Computed values

With HISS, we obtain for Ca on Al's site next to a vacancy of Al in wurtzite AlN (P63mc) (net spin 0 μB at charge 0 and 1 μB at charge -1) (remark: a lower electronic state was found; such values missed their lab check) a spectral width of the emission at T = 0 K (e⁻ capture, initial q = 0) of 0.69 eV and a photoluminescence linewidth at 0 K for recombination of a valence-band hole with the defect in charge state -1 of 0.68 eV.

Calculations on a Fe-for-Si substitution (Fe_Si) in 4H-silicon carbide (No. 186) (Si_h site, net magnetic moment 3 μB when the charge is +1 and 4 μB when it is 0) with HSE06 (remark: the spin is unsure; such values missed their lab check) yield a spectral width of the emission at T = 0 K (e⁻ capture, initial q = +1) of 0.37 eV.